Calculated properties

r2SCAN, of the electrons alone, at long wavelengths gives PtK$_2$As$_2$ [Cmcm, No. 63] a birefringence of 0.913.

r2SCAN, of the electrons alone, at long wavelengths predicts that MgNaBO$_3$ [C2/c, No. 15] has a birefringence of 0.069 and a RI of 1.615.

r2SCAN, of the electrons alone, at long wavelengths predicts that BaGeP$_2$Se$_6$ [P2$_1$, No. 4] has a birefringence of 0.154 and a RI of 2.590.

r2SCAN, of the electrons alone, at long wavelengths gives KOCN [Ima2] a birefringence of 0.128 and a RI of 1.528.